Relaxed structures from a DFT study of the aqueous equilibrium [Zn(C2H3N3)2(H2O)4]²⁺ ⇌ [Zn(C2H2N3)(C2H3N3)(H2O)4]⁺ + H⁺; ligand, in any protonation state: 1,2,4-triazole

They can include metastable forms and fragments. Learned potentials proposed many of the starting structures.

A dissolved species (4 C, 11 H, 6 N, 3 O and 1 Zn atoms, charge +1, singlet), relaxed in B3LYP-D4 in a continuum of water:
25
pbc="F F F"
Zn -0.21 -0.545 -0.15
C 3.346 0.703 1.437
N 3.427 1.456 0.305
C 2.311 1.198 -0.408
N 1.584 0.327 0.262
N 2.234 0.011 1.428
H 4.103 0.694 2.219
H 2.064 1.638 -1.371
C -3.808 1.209 -0.639
N -4.048 0.932 0.665
C -2.919 0.317 1.045
N -2.04 0.22 0.041
N -2.615 0.799 -1.055
H -4.515 1.717 -1.296
H -2.717 -0.068 2.044
O -0.05 -2.465 -0.931
O -0.273 0.238 -2.207
O -0.081 -1.412 1.851
H 4.184 2.09 0.043
H 0.462 -3.093 -0.395
H 0.318 -2.523 -1.829
H -1.219 0.549 -2.167
H -0.238 -0.433 -2.907
H 0.838 -1.178 2.113
H -0.137 -2.379 1.902

A dissolved species (4 C, 13 H, 6 N, 4 O and 1 Zn atoms, charge +1, singlet), relaxed in B3LYP-D4 in a continuum of water:
28
pbc="F F F"
Zn -0.314 0.738 0.282
C 0.921 -2.895 1.897
N 2.136 -2.587 1.368
C 2 -1.372 0.787
N 0.763 -0.962 0.957
N 0.077 -1.92 1.657
H 0.704 -3.816 2.435
H 2.792 -0.836 0.269
C -0.273 0.028 -3.742
N -1.391 -0.716 -3.577
C -1.616 -0.608 -2.256
N -0.702 0.152 -1.648
N 0.173 0.567 -2.611
H 0.224 0.181 -4.701
H -2.443 -1.077 -1.722
O -1.567 2.527 0.037
O 0.145 1.777 2.154
O -2.037 -0.238 1.202
O 1.474 1.68 -0.563
H 0.836 1.333 2.671
H -1.82 2.665 -0.89
H 1.48 2.648 -0.503
H -1.608 -1.028 1.606
H 1.265 1.463 -1.514
H -1.152 3.359 0.314
H 2.982 -3.157 1.402
H -2.429 0.257 1.938
H -0.617 1.837 2.753

A dissolved species (4 C, 11 H, 6 N, 3 O and 1 Zn atoms, charge +1, singlet), relaxed in B3LYP-D4 in a continuum of water:
25
pbc="F F F"
Zn -0.38 0.448 -0.99
C -0.887 -3.484 0.131
N -1.969 -3.009 0.806
C -2.005 -1.677 0.581
N -0.992 -1.358 -0.197
N -0.283 -2.497 -0.484
H -0.586 -4.53 0.116
H -2.751 -0.994 0.98
C 1.558 2.661 1.896
N 2.686 2.118 1.363
C 2.283 1.317 0.352
N 0.97 1.372 0.274
N 0.507 2.219 1.248
H 1.551 3.355 2.735
H 2.943 0.731 -0.283
O -1.045 1.206 -2.623
O 1.315 -0.765 -1.884
O -1.945 1.517 0.237
H -2.398 2.179 -0.308
H -0.54 0.879 -3.38
H 1.03 -1.659 -1.583
H 3.648 2.282 1.663
H -2.624 -3.549 1.372
H 1.262 -0.79 -2.852
H -1.35 2.029 0.831

A dissolved species (4 C, 9 H, 6 N, 2 O and 1 Zn atoms, charge +1, singlet), relaxed in B3LYP-D4 in a continuum of water:
22
pbc="F F F"
Zn 0.942 0.3 -0.658
C -0.318 -1.952 -2.316
N -0.312 -1.211 -1.167
C -1.311 -1.713 -0.439
N -1.874 -2.702 -1.132
N -1.261 -2.871 -2.325
H 0.382 -1.799 -3.136
H -1.629 -1.386 0.55
C -0.269 2.77 0.694
N 0.055 1.444 0.759
C -0.363 1.054 1.965
N -0.906 2.108 2.575
N -0.857 3.206 1.789
H -0.062 3.399 -0.17
H -0.285 0.058 2.396
O 2.224 -0.765 0.64
O 1.832 1.075 -2.143
H -2.663 -3.288 -0.856
H -1.318 2.144 3.509
H 2.872 -0.217 1.112
H 2.74 -1.475 0.222
H 2.383 1.821 -1.869

A dissolved species with 12 outer waters (4 C, 37 H, 6 N, 16 O and 1 Zn atoms, charge +1, singlet), relaxed in B3LYP-D4 in a continuum of water:
64
pbc="F F F"
Zn -0.033 0.015 -0.047
C 2.039 -3.468 1.291
N 2.609 -3.346 0.066
C 2.004 -2.287 -0.516
N 1.111 -1.785 0.312
N 1.132 -2.531 1.458
H 2.301 -4.238 2.015
H 2.234 -1.915 -1.511
C 0.483 -0.588 -4.121
N -0.296 -1.678 -3.945
C -0.673 -1.568 -2.657
N -0.166 -0.482 -2.078
N 0.589 0.155 -3.023
H 0.972 -0.33 -5.061
H -1.31 -2.279 -2.133
O -1.008 1.949 -0.512
O 0.286 0.625 1.961
O -1.874 -0.841 0.586
O 1.904 1.009 -0.587
H 1.136 1.046 2.226
H -0.584 2.344 -1.316
H 1.9 1.957 -0.288
H -1.719 -1.388 1.397
H 1.875 1.007 -1.562
H -0.912 2.646 0.182
H 3.361 -3.942 -0.345
H -2.569 -0.192 0.86
H -0.439 1.136 2.39
O -0.705 3.889 1.408
H -1.152 3.36 2.113
H -1.239 4.688 1.286
O 3.977 -0.026 0.91
H 3.311 0.272 0.246
H 4.832 0.268 0.56
O -6.144 -0.13 2.264
H -6.408 0.161 3.151
H -6.106 -1.098 2.329
O -1.84 2.022 2.997
H -2.076 2.033 3.936
H -2.622 1.653 2.508
O -3.704 2.111 -1.039
H -2.721 2.082 -0.932
H -3.92 3.051 -1.129
O -3.75 0.952 1.431
H -4.61 0.574 1.73
H -3.918 1.439 0.589
O 0.159 2.874 -2.798
H 0.45 1.943 -2.989
H 0.974 3.36 -2.603
O 1.958 3.439 0.608
H 1.043 3.672 0.872
H 2.328 3.003 1.405
O -1.24 -2.309 2.821
H -1.167 -1.68 3.555
H -0.312 -2.407 2.471
O -0.919 -3.643 -5.765
H -0.712 -2.916 -5.109
H -1.736 -3.358 -6.201
O 4.62 -4.956 -0.985
H 4.401 -5.343 -1.848
H 5.454 -4.483 -1.136
O 2.745 1.691 2.623
H 3.332 1.057 2.141
H 3.062 1.724 3.538

A dissolved species with 12 outer waters (4 C, 35 H, 6 N, 15 O and 1 Zn atoms, charge +1, singlet), relaxed in B3LYP-D4 in a continuum of water:
61
pbc="F F F"
Zn -0.291 0.101 -0.643
C 3.556 1.521 -0.146
N 3.045 2.589 -0.812
C 1.755 2.286 -1.057
N 1.49 1.09 -0.563
N 2.632 0.603 0.017
H 4.587 1.45 0.196
H 1.052 2.929 -1.58
C -4.231 0.969 -0.048
N -3.78 1.879 0.846
C -2.447 1.723 0.787
N -2.098 0.779 -0.088
N -3.25 0.291 -0.632
H -5.284 0.799 -0.272
H -1.723 2.287 1.374
O -0.259 -1.711 -1.635
O -0.619 1.045 -2.658
O 0.016 -0.853 1.248
H 3.548 3.473 -1.091
H 0.153 -2.461 -1.127
H -1.207 -1.962 -1.815
H -1.543 0.947 -2.936
H -0.093 0.519 -3.307
H 0.914 -1.26 1.29
H -0.585 -1.634 1.372
O -2.896 -2.062 -1.883
H -3.328 -2.123 -2.748
H -3.129 -1.153 -1.504
O -0.526 0.258 3.723
H 0.22 0.786 4.044
H -0.288 0.014 2.798
O 4.36 4.843 -1.6
H 4.105 5.048 -2.534
H 4.13 5.637 -1.092
O 2.589 -2.351 3.841
H 2.876 -1.629 4.419
H 1.612 -2.429 3.994
O 0.857 -0.826 -4.025
H 1.815 -0.698 -3.957
H 0.606 -1.327 -3.217
O -1.184 -3.24 1.635
H -2.059 -3.39 1.198
H -0.516 -3.616 1.022
O 2.557 -1.95 1.141
H 2.766 -1.041 0.812
H 2.702 -1.989 2.118
O -3.567 -3.554 0.328
H -3.771 -4.474 0.103
H -3.392 -3.107 -0.535
O 0.909 -3.646 -0.169
H 1.35 -4.395 -0.598
H 1.615 -3.124 0.29
O -0.149 -2.513 4.187
H -0.544 -2.847 3.354
H -0.334 -1.548 4.165
O 3.655 5.334 -4.215
H 2.76 5.02 -4.422
H 4.227 4.862 -4.84
O -5.257 3.636 2.376
H -5.387 3.205 3.233
H -4.719 2.985 1.841
